First-principles data

ωB97X-D3(BJ) predicts that the transition state of the gas-phase reaction Hf(CH3)2Cp2 + SiH(NH2)3 → HfH(CH3)2Cp + Si(NH2)3(cyclo[CHCHCHCHCH]) (singlet path; second reactant: a molecular model of a hydride on nitride; surface modeled: silicon nitride) (remark: another of the model's groups binds in the highest saddle, which may lie too low) has a bond order (Mayer) of the additional C···Si bonding interaction between the reactants of 0.16 and an overall charge on the first reactant's atoms by Hirshfeld (stockholder) partitioning of -0.04 e.
r2SCAN on HSE06 geometries predicts that mercury on a lattice site in diamond-cubic germanium (No. 227) (at the measured lattice, charge 0, spin 1, about C3v symmetry, nucleus: Ge with 3 Ge at 2.43 Å and 1 Hg at 2.50 Å, 2.5 Å from the atom with the most spin) (remark: the ground state is unsure; probably depends on the cell's size; sensitive to the k-mesh) has a spin-up minus spin-down electron count in the atom's Voronoi cell of 0.004 electrons.
CCSD(T)//ωB97X-D3(BJ) predicts that the vapor-phase ligand metathesis of HfH2Cl2 with AlH3 giving HfH3Cl and AlH2Cl (remark: not checked against measurements) has a H(products) − H(reactants) at 298 K of 58.6 kJ/mol.
r2SCAN+rVV10 predicts that the reaction Ga* + NH3(g) → Ga(NH3)* at a top Ga atom (originally bonded to 5 F) on amorphous-state GaF3 (simulation cell with a 1.39 nm² cross-section parallel to the surface) (remark: not checked against measurements; one site of one small amorphous model) has an energy of reaction for ligand uptake of -1.70 eV.
DD-r2SCAN predicts that a calcium atom occupying an indium lattice site in cubic indium sesquioxide (6-fold O-coordinated In site, mean distance 2.18 Å, total magnetic moment 2 μB for q = +1 and 1 μB for q = 0) (remark: the same atoms are lower as another defect) has a configuration-coordinate difference ΔQ between the q = +1 and q = 0 equilibrium geometries of 3.38 amu^½ Å and a largest atomic displacement between the +1 and 0 charge states of 0.27 Å.
ωB97M-V/C-PCM//B3LYP-D4 predicts that the aqueous oxidation of the Si-C bond of Si(OH)F2-CH2SiH3 (a cluster model of SiC or SiCO) by H2O2 (3 further explicit waters, etchant at 1 mol/L, multistep oxidation) (remark: this method missed its lab check; probably too high, as this functional overestimates saddles with a long O-O bond) has a relative Gibbs free energy of transition state 2 vs. separated reactants, C–O bond forming, Si–C and O–O bonds breaking and H transfer, at 25 °C of 134.2 kJ/mol.
TASK predicts that carbon substituting for oxygen near the interface of amorphous HfO2 on amorphous In3GaZn2O8 (at a depth of 2.5 Å in amorphous In3GaZn2O8 from interface 1) (remark: one site in one model; a metastable level in HSE06; the glass itself may hold the carrier; includes a wider rearrangement of the stack; the same calculation in HSE06 missed its lab check) has an E_t − E_v (0/-1), a-In3GaZn2O8 of 0.93 eV.
ωB97M-V//r2SCAN+rVV10 predicts that iPrOH adsorbed on GaN(0001), with NH2 on three in four of the top Ga atoms and NH3 on the rest (coverage 0.95 per nm², intact) (remark: not checked against measurements; the slab has an unscreened polarization field) has an E_ads (negative for stable adsorption) of -0.49 eV.
ωB97X-D3(BJ) gives the vapor-phase ligand metathesis of RuHCl3 with BH3 giving RuH2Cl2 and BH2Cl (remark: a ground state's spin is unsure) a transition-state entropy at 298 K and 1 bar relative to the separated reactants, triplet path, step 2 of 2 of -139.2 J/(mol K) and a zero-point contribution to the transition-state enthalpy relative to the separated reactants, triplet path, step 2 of 2 of 10.5 kJ/mol.
DFT-r2SCAN gives Ag impurity at the (11-24) symmetric tilt boundary with [1-100] tilt axis in hexagonal close-packed Ru (one segregated atom for every 0.65 nm² of boundary) (remark: this method missed its lab check) an energy change on moving the solute from a substitutional site in bulk Ru to the most stable segregation site of -1.25 eV.
r2SCAN on r2SCAN+rVV10 geometries gives the reaction Si-Si + NH3 → Si-NH2 + H-Si of one molecule with one Si-Si bond in silicon-rich a-SiN:H ([H] = 13 at.%, cell composition Si52N56H16) (on average for 3 bonds taken as representative) (remark: barely checked against measurements; the glass is a bond-switching model; probably about 0.2 eV too low, to judge by coupled cluster on molecules; many such bonds gave no path; at some sites a higher saddle may lie on the way; at some sites it includes the molecule's move from another atom, where it may react more easily) an E_act with respect to the molecule's most favorable state next to the bond of 2.02 eV.
r2SCAN ΔSCF on r2SCAN+rVV10 geometries gives a C atom (in C4H10O3P; bonded to 2 H and 2 C; one of 2 alike) of reacted BuPO3H2 (split into C4H10O3P (on Ti) and H (on Ti)) on pristine TiN(100) (adsorbate coverage of 0.56 per nm²) (remark: not checked against measurements; other products may be lower; the hole is probably overscreened in this small cell; a charge-transfer final state, so the main line may lie higher) a core-level C 1s binding-energy shift (relative to C bonded to 2 H and 2 C in gaseous BuPO3H2, a mean over 2 such atoms, after adding the adsorbate-free surface's work function) of -1.76 eV and a final-state (screening) part of the C 1s shift (relative to C bonded to 2 H and 2 C in gaseous BuPO3H2, a mean over 2 such atoms, after adding the adsorbate-free surface's work function) of -0.81 eV.
RPBE on r2SCAN geometries predicts that a recoiling As atom in InGaAs2 (CuAu-ordered zinc blende structure, bonded to 2 Ga and 2 In, 144-atom cell at 0 K, kicked about 3° off [111], 70° from pointing at a bonded neighbour, on a line that passes 2.2 Å from the As atom 3.3 Å ahead, one trajectory after a recoil of 9.95 eV) (remark: not checked against measurements) has a stored energy E_stored of the displacement damage after structural relaxation of 4.60 eV.
DFT-r2SCAN gives Si3Ge (P-4m2) doped with gallium to 1.9×10²⁰ cm⁻³ (0.521% of the silicon sites) (long-range-ordered alloy, q = 0 dopant with periodic images, nearest neighbors 2 Si and 2 Ge, r2SCAN lattice of the undoped host, site point group mm2, no SOC) (remark: not checked against measurements; another form is close in energy, and other methods may prefer it) a free-hole density normalized to the dopant density (p/N_dop) of 1.
HSE06 ΔSCF on r2SCAN geometries gives an O atom (neighbours In at 2.13 Å (which has 6 O), In at 2.14 Å (5 O), In at 2.16 Å (6 O)) in amorphous In-Ga mixed oxide with a molar In-to-Ga ratio of 1:1 (defect-free, melt-quenched sample 5) (remark: not checked against measurements; a learned potential made the glass) an O 1s core-level shift (CLS) from the mean O binding energy in the pristine film of -0.63 eV.
DFT-r2SCAN predicts that an O atom (bonded to 3 Ga; 3.95 Å from the defect) at an O vacancy holding one H (charge +1; as H on metal; the missing O was bonded to 3 Ga; nearest metals Ga at 1.9 Å, Ga at 2.1 Å, Ga at 2.1 Å, Ga at 3.0 Å and Ga at 3.2 Å) in glassy Ga2O3 (remark: such values missed their lab check; a learned potential made the glass) has a C_Q(¹⁷O) of 4.47 MHz and a quadrupolar asymmetry of 0.59.